VRuSb (F-43m), on the lattice of VFeSb
functional: PET-OMat-S (machine-learned potential)
shear modulus (Hill average): 47.09 GPa
Young's modulus (Hill average): 133.6 GPa
elastic constant C11: 344.7 GPa
elastic constant C12: 238.7 GPa
elastic constant C44: 43.49 GPa
Poisson's ratio (Hill average): 0.419